Formula & Symmetry & Theory & Modulus of rigidity [GPa] & Young modulus [GPa] \\
\hline
CaTaN2 & R-3m & DFT-r2SCAN & 158 & 381 \\
yttrium iridate & Fd$\bar{3}$m & DFT-r2SCAN & 94 & 247 \\